Calculated properties

When randomly placed interstitial N atoms in cobalt [P63/mmc] (defect-to-lattice-site ratio 6.2:100, initial spin moments aligned parallel, no thermal displacements, directional average, majority and minority spin channels as parallel resistors) is calculated with r2SCAN + Kubo-Greenwood on PBEsol geometries (remark: not checked against measurements; spin mixing could raise it; functionals differ widely on it; this functional tends to overestimate metals' moments), the residual electrical resistivity is 59.9 micro-ohm cm and the ratio of residual resistivity ρ_0 to defect content is 9.6 μΩ cm per % of sites.
We ran PBEsol + Kubo-Greenwood on randomly placed Al atoms on Mo sites in dimolybdenum nitride [I41/amd] (Mo-site fraction 5%, overall site fraction 3.1/100, no phonons, direction-averaged) (remark: not checked against measurements; the perfect host distorts too; even the perfect host changes shape in PBEsol, so it may not keep this structure) and found that its residual electrical resistivity is 71.0 micro-ohm cm and its ratio of residual resistivity ρ_0 to defect content is 23 μΩ cm per % of sites.
When randomly placed interstitial N atoms in molybdenum disilicide [I4/mmm] (defect-to-lattice-site ratio 3.2:100, frozen ions, orientationally averaged) is calculated with PBEsol + Kubo-Greenwood (remark: not checked against measurements; over 15% unsure, as the sampled cells differ; the extrapolation to zero broadening is over 20% unsure; the cells have too few levels near the Fermi level for a sure extrapolation; the host has few or slow carriers, so it may be off severalfold), the residual electrical resistivity is 165 micro-ohm cm and the ratio of residual resistivity ρ_0 to defect content is 52 μΩ cm per % of sites.
We ran r2SCAN + Kubo-Greenwood on PBEsol geometries on randomly placed Ti vacancies in titanium monosilicide [Pnma] (Ti-site fraction 12%, overall site fraction 6.2/100, no phonons, direction-averaged) (remark: not checked against measurements; may be somewhat high, as the method gives the perfect crystal a resistivity too; the host has few or slow carriers, so it may be off severalfold) and found that its residual electrical resistivity is 182 micro-ohm cm and its ratio of residual resistivity ρ_0 to defect content is 29 μΩ cm per % of sites.
We ran LDA + Kubo-Greenwood on PBEsol geometries on randomly placed Si atoms on Nb sites in niobium disilicide [P6222] (Nb-site fraction 10%, overall site fraction 3.2/100, no phonons, direction-averaged) (remark: not checked against measurements; many defects may have changed form on relaxing) and found that its residual electrical resistivity is 165 micro-ohm cm and its ratio of residual resistivity ρ_0 to defect content is 52 μΩ cm per % of sites.
When randomly placed interstitial O atoms in titanium disilicide [Fddd] (defect-to-lattice-site ratio 11.9:100, frozen ions, orientationally averaged) is calculated with PBEsol + Kubo-Greenwood (remark: not checked against measurements; the interstitials may not be on their most stable site; another site could change it twofold or more; not fully relaxed), the residual electrical resistivity is 215 micro-ohm cm and the ratio of residual resistivity ρ_0 to defect content is 18 μΩ cm per % of sites.
We ran PBEsol + Kubo-Greenwood on randomly placed Si atoms on Hf sites in hafnium nitride [Fm-3m] (Hf-site fraction 24%, overall site fraction 12.0/100, no phonons, direction-averaged) (remark: not checked against measurements; the lattice partly rebuilt itself on relaxing; not fully relaxed) and found that its residual electrical resistivity is 168 micro-ohm cm and its ratio of residual resistivity ρ_0 to defect content is 14 μΩ cm per % of sites.
When Ta30Si45N25 (amorphous) (static configuration from a melt quench) is calculated with LDA + Kubo-Greenwood on PBEsol geometries (remark: the same calculation in r2SCAN missed its lab check on glasses; such Si-rich glasses come out far too low; a learned potential made the glass), the residual electrical resistivity is 262 micro-ohm cm.
We ran LDA + Kubo-Greenwood on PBEsol geometries on randomly placed interstitial O atoms in titanium aluminide [P4/mmm] (defect-to-lattice-site ratio 2.9:100, frozen ions, orientationally averaged) (remark: not checked against measurements) and found that its residual electrical resistivity is 36.4 micro-ohm cm and its ratio of residual resistivity ρ_0 to defect content is 12 μΩ cm per % of sites.
When randomly placed W vacancies in ditungsten nitride [I41/amd] (W-site fraction 5%, overall site fraction 3.1/100, no phonons, direction-averaged) is calculated with LDA + Kubo-Greenwood on PBEsol geometries (remark: not checked against measurements), the residual electrical resistivity is 80.8 micro-ohm cm and the ratio of residual resistivity ρ_0 to defect content is 26 μΩ cm per % of sites.
When randomly placed interstitial B atoms in molybdenum [Im-3m] (defect-to-lattice-site ratio 12.0:100, frozen ions, orientationally averaged) is calculated with LDA + Kubo-Greenwood on PBEsol geometries (remark: not checked against measurements), the residual electrical resistivity is 56.6 micro-ohm cm and the ratio of residual resistivity ρ_0 to defect content is 4.7 μΩ cm per % of sites.
When randomly placed S atoms on C sites in tantalum carbide [Fm-3m] (C-site fraction 24%, overall site fraction 12.0/100, no phonons, direction-averaged) is calculated with r2SCAN + Kubo-Greenwood on PBEsol geometries (remark: not checked against measurements), the residual electrical resistivity is 99.7 micro-ohm cm and the ratio of residual resistivity ρ_0 to defect content is 8.3 μΩ cm per % of sites.
When randomly placed W atoms on Si sites in tungsten disilicide [I4/mmm] (Si-site fraction 9%, overall site fraction 5.8/100, no phonons, direction-averaged) is calculated with LDA + Kubo-Greenwood on PBEsol geometries (remark: not checked against measurements; the true value may be far higher, owing to localization; the host has few or slow carriers, so it may be off severalfold; spin-orbit coupling, which is left out, would probably raise it), the residual electrical resistivity is 327 micro-ohm cm and the ratio of residual resistivity ρ_0 to defect content is 56 μΩ cm per % of sites.
When randomly placed Si vacancies in RuSi [Pm-3m] (11.8 per 100 lattice sites, or 24% of the Si sites, atoms at rest, averaged over directions) is calculated with r2SCAN + Kubo-Greenwood on PBEsol geometries (remark: not checked against measurements), the residual electrical resistivity is 67.4 micro-ohm cm and the ratio of residual resistivity ρ_0 to defect content is 5.7 μΩ cm per % of sites.
We ran LDA + Kubo-Greenwood on PBEsol geometries on randomly placed Si atoms on Ni sites in dinickel silicide [Pnma] (Ni-site fraction 9%, overall site fraction 6.2/100, no phonons, direction-averaged) (remark: not checked against measurements) and found that its residual electrical resistivity is 71.2 micro-ohm cm and its ratio of residual resistivity ρ_0 to defect content is 11 μΩ cm per % of sites.
When randomly placed W atoms on Ta sites in ditantalum nitride [P-3m1] (Ta-site fraction 18%, overall site fraction 12.1/100, no phonons, direction-averaged) is calculated with LDA + Kubo-Greenwood on PBEsol geometries (remark: not checked against measurements; a cell changed shape, which a film might not allow), the residual electrical resistivity is 29.3 micro-ohm cm and the ratio of residual resistivity ρ_0 to defect content is 2.4 μΩ cm per % of sites.
When randomly placed Si atoms on Ru sites in ruthenium [P63/mmc] (defect-to-lattice-site ratio 6.2:100, frozen ions, orientationally averaged) is calculated with LDA + Kubo-Greenwood on PBEsol geometries (remark: not checked against measurements), the residual electrical resistivity is 47.5 micro-ohm cm and the ratio of residual resistivity ρ_0 to defect content is 7.6 μΩ cm per % of sites.
When randomly placed interstitial H atoms in nickel disilicide [Fm-3m] (defect-to-lattice-site ratio 2.9:100, frozen ions, orientationally averaged) is calculated with LDA + Kubo-Greenwood on PBEsol geometries (remark: not checked against measurements; over 15% unsure, as the sampled cells differ; the extrapolation to zero broadening is over 20% unsure; unreliable and perhaps mostly an artifact, as the method gives even the perfect crystal a sizable resistivity), the residual electrical resistivity is 3.6 micro-ohm cm and the ratio of residual resistivity ρ_0 to defect content is 1.2 μΩ cm per % of sites.
We ran PBEsol + Kubo-Greenwood on randomly placed Cl atoms on C sites in TiC [Fm-3m] (2.9 per 100 lattice sites, or 6% of the C sites, atoms at rest, averaged over directions) (remark: not checked against measurements; the extrapolation to zero broadening is over 20% unsure) and found that its residual electrical resistivity is 68.2 micro-ohm cm and its ratio of residual resistivity ρ_0 to defect content is 24 μΩ cm per % of sites.
When antisite disorder in trichromium silicide [Pm-3n] (LRO parameter 0.75, ordered = 1, random = 0, no phonons, orientation-averaged) is calculated with PBEsol + Kubo-Greenwood (remark: not checked against measurements), the residual electrical resistivity is 99.8 micro-ohm cm.
We ran PBEsol + Kubo-Greenwood on randomly placed Si vacancies in trimolybdenum silicide [Pm-3n] (Si-site fraction 12%, overall site fraction 3.1/100, no phonons, direction-averaged) (remark: not checked against measurements; the extrapolation to zero broadening is over 20% unsure) and found that its residual electrical resistivity is 27.6 micro-ohm cm and its ratio of residual resistivity ρ_0 to defect content is 8.8 μΩ cm per % of sites.
We ran r2SCAN + Kubo-Greenwood on PBEsol geometries on randomly placed Si atoms on Ir sites in iridium [Fm-3m] (defect-to-lattice-site ratio 12.0:100, frozen ions, orientationally averaged) (remark: not checked against measurements) and found that its residual electrical resistivity is 59.0 micro-ohm cm and its ratio of residual resistivity ρ_0 to defect content is 4.9 μΩ cm per % of sites.
We ran r2SCAN + Kubo-Greenwood on PBEsol geometries on randomly placed Zr vacancies in zirconium trialuminide [Pm-3m] (Zr-site fraction 23%, overall site fraction 5.8/100, no phonons, direction-averaged) (remark: not checked against measurements) and found that its residual electrical resistivity is 86.7 micro-ohm cm and its ratio of residual resistivity ρ_0 to defect content is 15 μΩ cm per % of sites.
We ran LDA + Kubo-Greenwood on PBEsol geometries on randomly placed interstitial O atoms in TaSi2 [P6222] (5.8 per 100 lattice sites, atoms at rest, averaged over directions) (remark: not checked against measurements; the interstitials may not be on their most stable site; another site could change it twofold or more) and found that its residual electrical resistivity is 196 micro-ohm cm and its ratio of residual resistivity ρ_0 to defect content is 34 μΩ cm per % of sites.
When antisite disorder in Al3Ru2 [I4/mmm] (LRO parameter 0.90, ordered = 1, random = 0, no phonons, orientation-averaged) is calculated with PBEsol + Kubo-Greenwood (remark: not checked against measurements; run without spin, though such a defect may be magnetic), the residual electrical resistivity is 202 micro-ohm cm.
When randomly placed Zr vacancies in AlZr [Cmcm] (Zr-site fraction 12%, overall site fraction 6.2/100, no phonons, direction-averaged) is calculated with r2SCAN + Kubo-Greenwood on PBEsol geometries (remark: not checked against measurements; many defects may have changed form on relaxing), the residual electrical resistivity is 163 micro-ohm cm and the ratio of residual resistivity ρ_0 to defect content is 26 μΩ cm per % of sites.
When antisite disorder in Al3Li [Pm-3m] (LRO parameter 0.74, ordered = 1, random = 0, no phonons, orientation-averaged) is calculated with LDA + Kubo-Greenwood on PBEsol geometries (remark: not checked against measurements), the residual electrical resistivity is 18.1 micro-ohm cm.
When randomly placed Hf atoms on Al sites in AlHf [Cmcm] (Al-site fraction 12%, overall site fraction 6.2/100, no phonons, direction-averaged) is calculated with PBEsol + Kubo-Greenwood (remark: not checked against measurements), the residual electrical resistivity is 118 micro-ohm cm and the ratio of residual resistivity ρ_0 to defect content is 19 μΩ cm per % of sites.
We ran r2SCAN + Kubo-Greenwood on PBEsol geometries on randomly placed Si atoms on Rh sites in rhodium silicide [Pnma] (Rh-site fraction 24%, overall site fraction 12.0/100, no phonons, direction-averaged) (remark: not checked against measurements; the host has few or slow carriers, so it may be off severalfold; a cell changed shape, which a film might not allow) and found that its residual electrical resistivity is 286 micro-ohm cm and its ratio of residual resistivity ρ_0 to defect content is 24 μΩ cm per % of sites.
When randomly placed Al atoms on Ni sites in nickel monoaluminide [Pm-3m] (Ni-site fraction 12%, overall site fraction 6.1/100, no phonons, direction-averaged) is calculated with LDA + Kubo-Greenwood on PBEsol geometries (remark: not checked against measurements), the residual electrical resistivity is 13.5 micro-ohm cm and the ratio of residual resistivity ρ_0 to defect content is 2.2 μΩ cm per % of sites.
When randomly placed Si vacancies in palladium silicide [P-62m] (Si-site fraction 37%, overall site fraction 12.2/100, no phonons, direction-averaged) is calculated with LDA + Kubo-Greenwood on PBEsol geometries (remark: not checked against measurements; part may come from the host's own distortion; the lattice partly rebuilt itself on relaxing; a cell changed shape, which a film might not allow), the residual electrical resistivity is 92.1 micro-ohm cm and the ratio of residual resistivity ρ_0 to defect content is 7.6 μΩ cm per % of sites.
When YSi (amorphous) (static configuration from a melt quench) is calculated with r2SCAN + Kubo-Greenwood on PBEsol geometries (remark: this method missed its lab check on glasses; a learned potential made the glass), the residual electrical resistivity is 295 micro-ohm cm.